According to r2SCAN meta-GGA, Ca3SrZn8 (space group #160) has a ρ × λ (worst axis) of 12.3 ×10⁻¹⁶ Ω m².
According to r2SCAN meta-GGA, CuVZr (space group #38) has a ρ × λ (worst axis) of 23.0 ×10⁻¹⁶ Ω m² and a current spin polarisation P of -15 %.